First-principles data

Compound	Symmetry	Theory	ΔH_f [eV atom⁻¹]
La₃SeO₃	R-3	r2SCAN	-3.3
ordered PbSnS₁.₅Se₀.₅	P4mm	PBEsol	-0.5
Al₈C₂S₃O₅	P1	r2SCAN	-1.9
SrCa4Mg	P4/mmm	PET-MAD-S 1.6 (machine-learned potential)	0.0